DFT results

ZrVRu2 in Fm-3m; MACE-MPA-0 (machine-learned potential); Hill-averaged shear modulus GH 43.41 GPa; modulus of elasticity (Hill average) 120.1 GPa; single-crystal elastic constant C11 251.1 GPa; single-crystal elastic constant C12 131.3 GPa; single-crystal elastic constant C44 34.93 GPa; Poisson's ratio νH in the Hill approximation 0.383
SnHf2SiO8 in Cmmm, in the unit cell of SnGe2SiO8; HISS+SOC; computed energy band gap 5.13 eV
GeSSe in I212121; r²SCAN (remark: without LO-TO splitting); maximum zone-center phonon frequency (no LO-TO splitting) 382 cm⁻¹
HfNi5 in Cmmm; HSE12s; volume 11.8 Å^3/atom
In4AlN5 in R3m; PBEsol (remark: without LO-TO splitting); maximum zone-center phonon frequency (no LO-TO splitting) 736 cm⁻¹
Ag2HgSiS3Te in Cm; DD-RSH-CAM; computed energy band gap 1.35 eV
CdZrO3 (cadmium zirconate) in Pnma; evGW@r²SCAN; computed energy band gap 4.21 eV
CoNiW2Sb4 in P-3m1; SevenNet-l3i5 (machine-learned potential) (remark: doubtful: it relaxed to a cell whose proportions differ from the given one's by over 8%); lowest zone-center optical phonon frequency (negative if imaginary) 54.82 cm⁻¹
MgCd2WO6 in R3, at p = 2.5 GPa; DD-RSH-CAM; computed energy band gap 5.12 eV
BaScAgSe3 in Cmcm; PET-OMAD-S (machine-learned potential); volume 24.5 Å^3/atom
CsHHfF6 in P1; HSE06; lowest zone-center optical phonon frequency (negative if imaginary) 24.23 cm⁻¹
Fr2NbSeICl4 in I4mm; PET-MAD-S 1.6 (machine-learned potential); enthalpy of formation -1.74 eV/atom